According to DFT (PBEsol), PbV2O6 (lead(II) metavanadate) (C2/m) has a lowest zone-center optical phonon frequency (negative if imaginary) of 60.24 cm⁻¹.

At the DFT (r2SCAN) level, CdInSbSe (R3m) shows a lowest zone-center optical phonon frequency (negative if imaginary) of 33.87 cm⁻¹.

According to r²SCAN+D3(BJ), rhombohedral dibismuth tritelluride (R-3m) (under uniaxial strain of -1.2% in the [1-100] direction) has a lowest zone-center optical phonon frequency (negative if imaginary) of 38.55 cm⁻¹.

At the DFT (r2SCAN) level, Ni2CuW (I-4m2) shows a lowest zone-center optical phonon frequency (negative if imaginary) of 172.4 cm⁻¹.

At the DFT (LDA) level, Mg2SiSe4 (Fd-3m) (at 1.5 GPa) shows a lowest zone-center optical phonon frequency (negative if imaginary) of 57.12 cm⁻¹.

At the DFT (r2SCAN) level, CdSn2Pb2Te5 (P3m1) shows a lowest zone-center optical phonon frequency (negative if imaginary) of 18.60 cm⁻¹.

According to EAM (force field), PtTa (P4/mmm) (remark: doubtful: it relaxed to a cell whose proportions differ from the given one's by over 8%) has a lowest zone-center optical phonon frequency (negative if imaginary) of 70.25 cm⁻¹.

At the WC level, PbAg3Ba (I4mm) shows a lowest zone-center optical phonon frequency (negative if imaginary) of -36.71 cm⁻¹.

At the DFT (PBEsol) level, GaCoBa2 (R3m) (under uniaxial strain of -0.5% in the [11-20] direction) shows a lowest zone-center optical phonon frequency (negative if imaginary) of 35.50 cm⁻¹.

At the DFT (PBEsol) level, AlTi2N MAX phase (biaxial ε_∥ = -1%, (0001) plane) shows a lowest zone-center optical phonon frequency (negative if imaginary) of 105.9 cm⁻¹.

At the SevenNet-0 (machine-learned potential) level, BaCaBiTaO6 (Cm) shows a lowest zone-center optical phonon frequency (negative if imaginary) of -63.23 cm⁻¹.

According to PET-MAD-S 1.6 (machine-learned potential), In4P3Sb (Pmm2) has a lowest zone-center optical phonon frequency (negative if imaginary) of 48.82 cm⁻¹.

At the PET-OMat-S (machine-learned potential) level, In2RhPd (P4/mmm) shows a lowest zone-center optical phonon frequency (negative if imaginary) of 81.62 cm⁻¹.

At the PBEsol+U level, VCu2AuSe4 (P-42m) shows a lowest zone-center optical phonon frequency (negative if imaginary) of 43.44 cm⁻¹.

According to DFT (r2SCAN), delafossite silver aluminium oxide (R-3m) (biaxial ε_∥ = +2.4%, (10-10) plane) has a lowest zone-center optical phonon frequency (negative if imaginary) of 98.13 cm⁻¹, an orientationally averaged electronic relative permittivity ε_r,∞ of 5.390 and a directionally averaged long-wavelength refractive index of 2.322.

At the PET-MAD-S 1.6 (machine-learned potential) level, c-boron monoarsenide (ε = +3% along [001], all other strain components zero) shows a lowest zone-center optical phonon frequency (negative if imaginary) of 653.3 cm⁻¹.

At the PET-OMat-S (machine-learned potential) level, CuSbS (Pmn21) shows a lowest zone-center optical phonon frequency (negative if imaginary) of 68.20 cm⁻¹.

According to r²SCAN+D3(BJ), CaHN (I4mm) (fixed SrHN cell) has a lowest zone-center optical phonon frequency (negative if imaginary) of 71.00 cm⁻¹, an orientationally averaged electronic relative permittivity ε_r,∞ of 4.218, a directionally averaged long-wavelength refractive index of 2.054 and an extraordinary minus ordinary refractive index of -0.117.

According to PET-OMat-S (machine-learned potential), MgScInAl (Pmmm) has a lowest zone-center optical phonon frequency (negative if imaginary) of 137.8 cm⁻¹.

According to DFT (PBEsol), Sn4PtIr (P4/mmm) ((001) biaxial strain, ε_∥ = +1.6%, ε_⊥ = 0) has a lowest zone-center optical phonon frequency (negative if imaginary) of 79.06 cm⁻¹.

At the DFT (PBEsol) level, InRbO2 (R-3m) shows a lowest zone-center optical phonon frequency (negative if imaginary) of 79.35 cm⁻¹, an orientationally averaged electronic relative permittivity ε_r,∞ of 4.123, a lattice thermal conductivity (κ_xx + κ_yy + κ_zz)/3 at room temperature of 7.186 W m⁻¹ K⁻¹, a κ_L perpendicular to c at room temperature of 8.235 W m⁻¹ K⁻¹, a lattice thermal conductivity in the c direction at room temperature of 5.088 W m⁻¹ K⁻¹ and an orientation-averaged phonon thermal conductivity at room temperature for isotopically pure material of 7.241 W m⁻¹ K⁻¹.

At the SevenNet-0 (machine-learned potential) level, Ga2Mn2Ge (P-3m1) shows a lowest zone-center optical phonon frequency (negative if imaginary) of 84.68 cm⁻¹.

At the SevenNet-l3i5 (machine-learned potential) level, In2Ni4Rh2BC (I4/mmm) shows a lowest zone-center optical phonon frequency (negative if imaginary) of 17.02 cm⁻¹.

According to DFT (PBEsol), ordered In0.4Al0.6As0.4Sb0.6 (R3m) (biaxial ε_∥ = -4.5%, (0001) plane) has a lowest zone-center optical phonon frequency (negative if imaginary) of 30.80 cm⁻¹.

At the DFT (PBEsol) level, CoTaGe (P4/nmm) shows a lowest zone-center optical phonon frequency (negative if imaginary) of 93.54 cm⁻¹.

According to DFT (PBEsol), BiSrBS4 (C2/m) (biaxial ε_∥ = +1.2%, (100) plane) has a lowest zone-center optical phonon frequency (negative if imaginary) of -30.58 cm⁻¹, an orientationally averaged electronic relative permittivity ε_r,∞ of 7.676 and a directionally averaged long-wavelength refractive index of 2.771.

According to DFT (r2SCAN), SrCd4 (I4/mmm) (on the lattice of SrIn4) has a lowest zone-center optical phonon frequency (negative if imaginary) of 26.84 cm⁻¹.

At the hybrid DFT (HSE06) level, YbCs2Cl4 (I4/mmm) (at p = 3 GPa) shows a lowest zone-center optical phonon frequency (negative if imaginary) of 42.91 cm⁻¹.

According to rVV10, 1T-vanadium(IV) selenide (P-3m1) (+1.5% [1-100]/[11-20] shear strain) has a lowest zone-center optical phonon frequency (negative if imaginary) of 134.7 cm⁻¹.

At the hybrid DFT (HSE06) level, Ni2VTiSi4 (P4/mmm) shows a lowest zone-center optical phonon frequency (negative if imaginary) of 16.99 cm⁻¹.

At the SevenNet-l3i5 (machine-learned potential) level, PbCaBa2Te4 (P2/m) shows a lowest zone-center optical phonon frequency (negative if imaginary) of 33.50 cm⁻¹.

According to SOGGA, Zn3AuIr2 (Cmmm) has a lowest zone-center optical phonon frequency (negative if imaginary) of 65.38 cm⁻¹.